| Formula | Space group | Case | Theory | Result |
|---|---|---|---|---|
| SrO | P6₃/mmc, hexagonal | +1% isotropic strain within the (112̄0) plane | rigid-ion Morse (force field) | E_strain 1.589 meV per atom; half-trace of the in-plane stress tensor (compression negative) 1.474 GPa |
| KRb5Ag2Br4 | C2/m | -2.25% uniaxial strain along [100], other dimensions held | MACE-MPA-0 (machine-learned potential) | E_strain 1.159 meV per atom; longitudinal stress in uniaxial tension (+) or compression (−) -0.388 GPa |
| Pb₃Ge₅Se₂Te₆ | Cm, monoclinic | -1% [100] uniaxial strain | GGA-PBEsol | E_strain 0.361 meV per atom; longitudinal stress in uniaxial tension (+) or compression (−) -0.423 GPa |
| Sr₂SH₂ | P3̄m1, trigonal | +6.75% shear, axes [11̄00] and [0001] | vdW-DF-cx | E_strain 9.693 meV per atom; σ_shear 2.211 GPa |
| CoNi₃Sn₂ | P3̄m1, trigonal | -3.6% isotropic strain within the (0001) plane | PET-OMat-S (machine-learned potential) | E_strain 41.57 meV per atom; half-trace of the in-plane stress tensor (compression negative) -12.98 GPa |
| Mg₃Au₂Zn | Cmmm, orthorhombic | -1% [010] uniaxial strain | GGA-PBEsol | E_strain 0.588 meV per atom; longitudinal stress in uniaxial tension (+) or compression (−) -0.910 GPa |
| stannite Cu2ZnGeSe4 | I-42m | +2.25% biaxial strain in the (110) plane, other dimensions held | r²SCAN | E_strain 10.30 meV per atom; half-trace of the in-plane stress tensor (compression negative) 3.208 GPa |
| SiGeS4 | I-4 | -2% biaxial strain in the (100) plane | GGA-PBEsol | E_strain 4.690 meV per atom; half-trace of the in-plane stress tensor (compression negative) -1.459 GPa |